Simulation summary

1. the aqueous cleavage of the Mo-O bond of MoO2(OH)-OMoO2OH (a cluster model of MoO3) by acid hydrolysis with H3O⁺, 3 further explicit waters, etchant at 1 mol/L, hydrolysis: ωB97M-V/SMD//B3LYP-D4 (remark: this method missed its lab check; rough, as its top isn't a saddle; probably too high, as the hydronium must stay beside the bond; the metal has fewer neighbors than in many solids, so may react far more easily than its film; the metal may hold too few waters; ωB97M-V's barriers on metals are below measured ones; forms with a further bridge, which can be much lower, were left out) largest free energy barrier at 25 °C measured from the reactants or any preceding minimum 59.8 kJ mol⁻¹, per-bond log10 TST rate (rate in s⁻¹) for 1 M etchant at T = 25 °C 2.3
2. reduced-density amorphous InGaZnO4 (ρ = 5.24 g cm⁻³), O atom (neighbours Ga at 1.88 Å (which has 4 O), Ga at 1.90 Å (4 O), Zn at 1.98 Å (4 O)), no defects, quench #2, broadening = 1 eV, energy calibrated to expt. ZnO peak: LAK with a full core hole on r2SCAN geometries (remark: not checked against measurements; a learned potential made the glass) maximum cross-section σ_max of the 1st of 3 O K-edge absorption peaks 0.97 Mb, O K-edge absorption cross section at the 2nd of 3 peaks 0.87 Mb, oxygen K-edge X-ray absorption cross section at peak 3 of 3 0.35 Mb
3. anatase TiO2 with 2 Dy for Ti and 1 O vacancy in 16 formula units, lowest arrangement found, stress-free, space group P1, the ideal anatase cell's axes a ≤ b, single domain at 0 K and fixed strain: PBEsol (remark: the same calculation in r2SCAN+rVV10 missed its lab check; the anatase cell is probably only metastable; functionals disagree on whether it's polar; seems to include a switch that may be irreversible; the cell is polar, so this may be a frozen ferroelectric's response) dielectric constant along a between fields of ±1 MV/cm 77.8, change in a-axis polarization from 0 to 1 MV/cm for the field polarity with the smaller response 4.36 μC/cm², energy storage density at 1 MV/cm along the a axis, in the stiffer sense 2.14 J/cm³, induced polarization along the a axis at 1 MV/cm for the softer field polarity 9.25 μC/cm², dielectric energy density under 1 MV/cm applied in the more polarizable sense along a 2.36 J/cm³
4. beta-gallium oxide (space group C2/m), nearest-neighbor O_i–Al_Ga pair, charge state -1, total spin 1/2, Ga site with CN = 6 (avg. Ga–O 2.00 Å), point group ≈ C1: HSE06 (remark: this charge is never the stable one) spin population summed over all Al atoms 0.00 electrons, spin population summed over all Ga atoms -0.03 electrons, spin population summed over all O atoms 1.03 electrons
5. hexagonal ruthenium (space group P6_3/mmc), indium impurity atom on the (0001) facet, (01-19) vicinal, no reconstruction, terraces averaging 10.5 Å in width separated by alternating A- and B-type steps, for the close-packed A-step with a square microfacet, coverage of one In per 8.1 Å of step, In adatom in a threefold hcp hollow of the terrace: PBEsol (remark: converged only to about 0.04 eV) change in work function (Φ − Φ_clean) -0.17 eV
6. BC_ad → B_ad + C_ad on molybdenum (110): harmonic transition-state theory on optB88-vdW//rev-vdW-DF2 (remark: the same calculation in rev-vdW-DF2 missed its lab check on barriers) log10(k_f/s⁻¹) at 200 °C 0.0, log10(k_f/s⁻¹) at 300 °C 2.3, log10(k_f/s⁻¹) at 400 °C 4.0, log10 of the site-normalized backward rate constant in s⁻¹ at unit coverages, 300 °C 6.1
7. CHF3 adsorbed on Si(111), with one H on each top Si atom, coverage 0.87 per nm², intact: ωB97M-V//r2SCAN+rVV10 (remark: not checked against measurements) ΔE_ads (negative means binding) -0.15 eV
8. gaseous InCl(OiPr)⁺, singlet, cation of: chloro(isopropoxo)indium: ωB97X-D3(BJ) (remark: the ion is at best metastable) net Hirshfeld charge on the In atom 0.99 e, net Hirshfeld charge on the Cl atom -0.05 e, Hirshfeld charge of the isopropoxy group 0.06 e
9. carbon-doped ZrO2 in the polar Pca2_1 phase, C on 3.12% of cation sites, zero external stress, random alloy modelled by one Zr31CO64 SQS: r2SCAN+rVV10 effective coordination number of C 3.0, average bond length of C 1.288 Å, effective coordination number of Zr 6.7, average bond length of Zr 2.143 Å, effective coordination number of O 3.2, average bond length of O 2.100 Å
10. wurtzite AlN (space group P63mc), interstitial Ru: r2SCAN with HSE06 band edges (remark: a lower state may be missing; not converged with the cell's size; less sure for a partly filled d or f shell; the host's gap may be too narrow) E(−1/−2) - E_VBM 4.97 eV, E_CBM - E(−1/−2) 0.63 eV
11. interstitial Al in amorphous AlN, net charge +3, Fermi energy at midgap, cell average over ground-state sites: r2SCAN+rVV10 on r2SCAN geometries (remark: not checked against measurements; a learned potential made the glass) dissolution energy relative to bulk Al 0.14 eV, E_sol vs. isolated Al atom -3.60 eV
12. α-cristobalite SiO2(101) with a surface fluorine density of 4.9 nm⁻², etch step (*O)SiF3 + HF(g) + HF(g) → *OH + HF(g) + SiF4(g) (HF breaking the last Si-O back bond, with a second HF as the proton's relay; once the site has reacted with 2 HF), simulation cell of 1.63 nm²: r2SCAN+rVV10 (remark: this method missed its lab check on barriers) transition-state energy minus the sum of the isolated reactant energies 0.19 eV, reverse barrier height measured from the adsorbed product state 1.03 eV